Computed values

formula; symmetry; experiment; method; result
Cr2O(PO4); #15; -; r2SCAN+U+rVV10; "crystal density 4.02 g cm⁻³; energy above the convex hull of competing phases 51 meV atom⁻¹"
Y16C7NS8; #2; -; HSE06; "crystal density 4.94 g cm⁻³; energy above the convex hull of competing phases -5 meV atom⁻¹"
Dy4Ni3Ge; #25; -; r2SCAN; "crystal density 9.10 g cm⁻³; energy above the convex hull of competing phases 39 meV atom⁻¹; N(EF) 0.68 per eV per atom"
KPtAs; P213; -; r2SCAN; "crystal density 6.86 g cm⁻³; energy above the convex hull of competing phases -71 meV atom⁻¹; cohesion energy 3.79 eV per atom; N(EF) 0.19 per eV per atom"
Y2TlPb3; Cmmm; -; r2SCAN; "crystal density 9.95 g cm⁻³; energy above the convex hull of competing phases 4 meV atom⁻¹; cohesion energy 3.61 eV per atom; N(EF) 0.46 per eV per atom"
CuAgBe4; F-43m; -; r2SCAN; "crystal density 5.84 g cm⁻³; cohesion energy 3.70 eV per atom; N(EF) 0.136 per eV per atom"
Ag2CdSiSe2S2; #5; -; r2SCAN+rVV10; "crystal density 5.12 g cm⁻³; energy above the convex hull of competing phases 36 meV atom⁻¹; cohesion energy 3.48 eV per atom"
Cu16Cd7ZnO32; #82; -; r2SCAN+U; "crystal density 6.71 g cm⁻³; energy above the convex hull of competing phases 17 meV atom⁻¹"
Zr4Cd2N; Fd-3m; -; r2SCAN+rVV10; "crystal density 7.67 g cm⁻³; energy above the convex hull of competing phases 100 meV atom⁻¹; cohesion energy 5.11 eV per atom; N(EF) 0.67 per eV per atom"
Ba24MnSn7O40; #82; -; r2SCAN; "crystal density 5.87 g cm⁻³; energy above the convex hull of competing phases 86 meV atom⁻¹; cohesion energy 5.18 eV per atom"
Heusler Co2TiAl; Fm-3m; -; r2SCAN; "crystal density 6.50 g cm⁻³; energy above the convex hull of competing phases -82 meV atom⁻¹; cohesion energy 5.02 eV per atom; N(EF) 0.25 per eV per atom"
Au3Al; #221; -; r2SCAN; "crystal density 15.28 g cm⁻³; energy above the convex hull of competing phases 90 meV atom⁻¹; cohesion energy 3.60 eV per atom; N(EF) 0.29 per eV per atom"
Sr3PdAs2; Pnma; -; r2SCAN+rVV10; "crystal density 5.22 g cm⁻³; energy above the convex hull of competing phases 6 meV atom⁻¹; cohesion energy 3.92 eV per atom"
Lu4Ti3O12; #2; -; r2SCAN; "crystal density 7.74 g cm⁻³; energy above the convex hull of competing phases 16 meV atom⁻¹; cohesion energy 7.08 eV per atom"
ZrOsP; #189; -; r2SCAN+rVV10; "crystal density 11.35 g cm⁻³; cohesion energy 7.07 eV per atom; N(EF) 0.67 per eV per atom"
TlCl; #63; TlCl (Pm-3m): density = 7 g/cm³ (288 to 298 K); optB86b-vdW; "crystal density 6.64 g cm⁻³; energy above the convex hull of competing phases 7 meV atom⁻¹"
ZrPdAl2; Cmcm; -; r2SCAN; "crystal density 6.13 g cm⁻³; energy above the convex hull of competing phases 35 meV atom⁻¹; cohesion energy 5.01 eV per atom; N(EF) 0.36 per eV per atom"
K3Au3Sb2; #166; -; r2SCAN; "crystal density 6.46 g cm⁻³; energy above the convex hull of competing phases -29 meV atom⁻¹; cohesion energy 2.79 eV per atom"
CuMnVO4; #63; -; r2SCAN+U+rVV10; "crystal density 4.82 g cm⁻³; energy above the convex hull of competing phases -2 meV atom⁻¹"
AlS; #160; -; rev-vdW-DF2; "crystal density 2.25 g cm⁻³; energy above the convex hull of competing phases 21 meV atom⁻¹"
Ni3O(OH)4; #12; -; r2SCAN+U; "crystal density 4.41 g cm⁻³; energy above the convex hull of competing phases 53 meV atom⁻¹"
Cu2BeSiTe4; I-42m; -; r2SCAN; "crystal density 5.58 g cm⁻³; energy above the convex hull of competing phases 34 meV atom⁻¹; cohesion energy 3.35 eV per atom"
Ca7MgMo8O32; #82; -; r2SCANh; "crystal density 4.34 g cm⁻³; energy above the convex hull of competing phases 16 meV atom⁻¹"
Fe4Al; I4/m; -; r2SCAN; "crystal density 6.83 g cm⁻³; energy above the convex hull of competing phases 68 meV atom⁻¹; cohesion energy 4.54 eV per atom; N(EF) 0.64 per eV per atom"